Simulation summary

Q: What does PBE0 give for H₄CrO₂Cl₂ (C2/m, monoclinic) (spin-parallel state)?
A: The magnetic moment per atom is 0.44 Bohr magnetons per atom.

Task: estimate the DFT-PBEsol result for γ-Mg₂GeO₄.
Answer: calculated band gap 3.23 eV
Experiment gives Mg2GeO4 (spinel, Fd-3m) an optical gap of 5.1 eV (film, spectroscopic ellipsometry).

Task: estimate the DFT-PBEsol result for Sc2AsSb (P4/mmm).
Answer: bulk elastic modulus 80 GPa

Task: estimate the DFT (LDA) result for CdBe₃S₃Se (Amm2, orthorhombic).
Answer: calculated band gap 1.49 eV

Task: estimate the DFT-r2SCAN result for Ta₂MoRe (Fm-3m, cubic).
Answer: formation energy from the elements -0.38 eV per atom

Q: What does DFT-r2SCAN give for Ag₃LaGa₂O₆ (C2/m, monoclinic) (+2% uniaxial strain parallel to [100])?
A: The volume per atom is 14.1 Å³/atom.

Q: What does DFT-r2SCAN give for Ca₃Zn₂Ga (P-3m1, trigonal) (biaxial ε∥ = +1%, (10-10) plane)?
A: The near-Fermi-level density of states (DOS, window half-width ≈ 0.4 eV) is 0.537 states/eV per atom, the strain energy is 0.994 meV per atom and the half-trace of the in-plane stress tensor (compression negative) is 0.787 GPa.

Q: What does DFT-r2SCAN give for LaYSn₂Sb₂O₁₂ (P31m, trigonal) (biaxial ε∥ = +2.25%, (0001) plane)?
A: The electron effective mass is 0.51 m₀.

Task: estimate the SOGGA11 result for InAl₃PSb₃ (Pmm2, orthorhombic).
Answer: wavenumber of the lowest-lying optical phonon at the Brillouin zone centre (negative if imaginary) 13.47 cm^-1

Q: What does DFT-r2SCAN give for Ti₃N₂O (C2/m, monoclinic) (keeping the Ti₃C₂O lattice)?
A: The Debye temperature from elastic constants is 785.5 K.

Q: What does mBEEF give for anatase TiO₂ (shear strain of +2.25% between the [001] and [100] directions)?
A: The calculated min. direct gap is 2.927 eV.
Experimentally, unstrained TiO2 (anatase, I41/amd) has a smallest direct gap of 3.5 eV.

Q: What does DFT-r2SCAN give for SnSO₃ (P2₁/m, monoclinic) (remark: doubtful)?
A: The volume per atom is 15.8 Å³/atom.

Task: estimate the SevenNet-0 (machine-learned potential) result for K₂CdH₄ (I4/mmm, tetragonal).
Answer: bulk elastic modulus 21 GPa

Q: What does PBEsol+DMFT give for LiNbO3-type MgTiO3 (R3c) (-2% biaxial strain in the (0001) plane)?
A: The highest long-lived on-site d-electron moment in the paramagnetic (PM) phase is 0.000 Bohr magnetons and the largest instantaneous d-electron local moment is 1.176 Bohr magnetons.

Task: estimate the r2SCANh result for LuBiC₃N₆ (R3, rhombohedral) (biaxial ε∥ = +2%, (0001) plane).
Answer: calculated min. direct gap 4.055 eV

Q: What does DFT-HSE06 give for Mg5Zn2Se3Te4 (R3m)?
A: The calculated band gap is 2.29 eV.